According to r2SCAN+rVV10, a Si dangling bond (backed by three N) near the interface of Si3N4 on the polar faces of Al0.25Ga0.75N (1.0 Å into the amorphous Si3N4 from interface 2, the N face, (000-1), of Al0.25Ga0.75N against Si3N4, total charge 0, reaction: Si-H + HCl → Si-Cl + H2) (remark: one path at one site in one model; not checked against measurements) has a relative energy of the initial configuration (zero: neutral passivated defect alone + gaseous HCl) of 1.05 eV, a transition-state energy ETS referenced to the isolated neutral passivated dangling bond and HCl(g) of 1.67 eV, a ΔE of the final state (reference: passivated site alone at q = 0 and free HCl) of 0.98 eV and a reaction energy for infinitely separated reactants and products of -0.20 eV.